{"compound": "WS3", "space_group": "P4/nmm", "method": "DFT-PBEsol", "remark": "doubtful: it includes the strain energy of another functional's geometry", "formation energy [eV per atom]": 0.0}
{"compound": "SnSiGe₂", "space_group": "P3m1, trigonal", "system": "+3.6% uniaxial strain along [1-100]", "method": "PET-MAD-S 1.6 (machine-learned potential)", "E(ε) − E(0) [meV per atom]": 8.494, "uniaxial stress σ (positive in tension) [GPa]": 3.132}
{"compound": "BaSrGe2O6", "space_group": "P4/mmm", "method": "DFT-PBE", "elastic stiffness constant C33 [GPa]": 236.3, "elastic stiffness constant C44 [GPa]": 132.5, "ν_VRH": 0.189, "polycrystalline longitudinal sound velocity [km s⁻¹]": 6.640, "aggregate shear-wave velocity VS [km s⁻¹]": 4.113, "Debye temperature derived from elastic moduli [K]": 584.5}
{"compound": "NaCl-type tin arsenide", "method": "DFT-PBEsol", "remark": "doubtful", "near-Fermi-level density of states (DOS, window half-width ≈ 0.2 eV) [states/eV per atom]": 0.348}
{"compound": "MoW", "space_group": "Cmmm, orthorhombic", "system": "-4.5% biaxial strain in the (001) plane", "method": "EAM (force field)", "E(ε) − E(0) [meV per atom]": 116.2, "half-trace of the in-plane stress tensor (compression negative) [GPa]": -28.14}
{"compound": "Mo₃WN₄", "space_group": "C2/m, monoclinic", "method": "PET-OMat-S (machine-learned potential)", "Voigt–Reuss–Hill shear modulus [GPa]": 216.4, "isotropic Young's modulus in the Voigt–Reuss–Hill (VRH) scheme [GPa]": 537.5, "ν_VRH": 0.242, "polycrystalline longitudinal sound velocity [km s⁻¹]": 7.651, "aggregate shear-wave velocity VS [km s⁻¹]": 4.463, "Debye temperature derived from elastic moduli [K]": 682.2}
{"compound": "Cu₇InO₄", "space_group": "C2/m, monoclinic", "system": "-3% biaxial strain in the (001) plane", "method": "HSE06+D3(BJ)", "computed min. direct gap [eV]": 1.210}
{"compound": "Ti₂PbCaO₆", "space_group": "I4̄2m, tetragonal", "method": "SevenNet-0 (machine-learned potential)", "lowest zone-center optical phonon frequency (negative if imaginary) [cm-1]": -135.4}
{"compound": "MoLiS₂", "space_group": "R3̄m, rhombohedral", "method": "DFT-PBEsol", "computed energy band gap [eV]": 0.0}
{"compound": "epsilon-SnAg₃", "method": "DFT (LDA)", "near-Fermi-level density of states (DOS, window half-width ≈ 0.2 eV) [states/eV per atom]": 0.264}
{"compound": "Mo₂TaSc", "space_group": "P2/m, monoclinic", "system": "-2% biaxial strain in the (001) plane", "method": "DFT (LDA)", "computed energy band gap [eV]": 0.0}
{"compound": "NbSn₂VTe₈", "space_group": "P2/m, monoclinic", "method": "DFT-PBE", "magnetization M [μ_B/atom]": 0.2}
{"compound": "Mo₂NbTa", "space_group": "Pmmm, orthorhombic", "system": "+3% shear strain between [010] and [001]", "method": "LAK", "computed energy band gap [eV]": 0.0}
{"compound": "GaCo₂La₂B₂", "space_group": "C2/c, monoclinic", "method": "DFT-PBE", "max. atomic spin moment ms [μ_B]": 0.010}
{"compound": "AlGaN₂", "space_group": "P4/mmm, tetragonal", "method": "DFT-PBEsol", "formation energy [eV per atom]": -0.7}
{"compound": "GaSc₃YN₅", "space_group": "I4mm, tetragonal", "method": "B3LYP", "computed energy band gap [eV]": 1.6}
{"compound": "indium monoselenide", "system": "nanosheet, +2% biaxial strain in its plane", "method": "PBEsol+D3(BJ)", "lowest zone-center optical phonon frequency (negative if imaginary) [cm-1]": 35.67}
{"compound": "BaPbHf2O6", "space_group": "P4/mmm", "system": "-0.8% biaxial strain in the (001) plane", "method": "DFT-PBEsol", "strain perpendicular to the (001) plane [%]": 0.416}
{"compound": "CaTiO2Te", "space_group": "P3m1", "system": "+6.75% shear strain between [0001] and [1-100]", "method": "DFT-PBE", "lowest zone-center optical phonon frequency (negative if imaginary) [cm-1]": 89.98}
{"compound": "CaZnPt2F12", "space_group": "P-1", "method": "DFT-PBEsol", "remark": "doubtful", "me* [mₑ]": 4.53}
{"compound": "Al₂LiNaO₄", "space_group": "C222₁, orthorhombic", "method": "DFT-PBE", "remark": "doubtful: it includes the strain energy of another functional's geometry", "formation energy [eV per atom]": -2.6}
{"compound": "SnMg₄SiO₈", "space_group": "F4̄3m, cubic", "method": "optB88-vdW", "average volume per atom [A^3/atom]": 11}
{"compound": "Ni₂FeGe", "space_group": "P4/mmm, tetragonal", "system": "-2% biaxial strain in the (001) plane", "method": "DFT-PBEsol", "remark": "not the ground state", "strain perpendicular to the (001) plane [%]": 1.917}
{"compound": "AlZr₂Ti", "space_group": "R3̄m, rhombohedral", "system": "-0.8% uniaxial strain along [11-20]", "method": "DFT-PBE", "average volume per atom [A^3/atom]": 20}